Calculated properties

rhombohedral NaLiTaNbO6 (R3), -0.5% strain applied along the [1-100] axis; PET-MAD-S 1.6 (machine-learned potential); cell volume per atom 11.3 Å³ per atom
monoclinic Pt3PdSiGe3 (Pm); PET-OMat-S (machine-learned potential); VRH shear modulus G 48.03 GPa; VRH Young's modulus 129.5 GPa
trigonal CdZnSSe (P3m1); DFT (PBE); formation energy from the elements -0.65 eV/atom
FeGa3 (P42/mnm), +2.4% biaxial strain in the (001) plane; DFT (LDA); directionally averaged hole effective mass (harmonic mean) 0.781 m_0
orthorhombic Si2GeO6 (C222), +3% (001) biaxial strain; DFT (PBE); cell length a 5.322 angstrom; b-axis length 9.376 angstrom; lattice parameter c 5.481 angstrom; density ρ 2.730 g/cm3; mean NN distance 1.646 angstrom; minimum first-shell coordination distance d_min of Si 1.631 angstrom
tetragonal NbIrCo2 (P4/mmm); MACE-MPA-0 (machine-learned potential); VRH shear modulus G 125.6 GPa; VRH Young's modulus 327.8 GPa; second-order elastic constant C11 434.7 GPa; second-order elastic constant C12 225.8 GPa; second-order elastic constant C13 217.0 GPa; second-order elastic constant C33 347.9 GPa
hexagonal Sr3Co8Al (P63/mmc); DFT (PBE); formation energy from the elements 0.22 eV/atom
hexagonal Ti3V2Si3 (P63/mcm), -1.5% (10-10) biaxial strain; CHGNet 0.3.0 (machine-learned potential); E_strain 3.891 meV atom⁻¹; half-trace of the in-plane stress tensor (compression negative) -2.824 GPa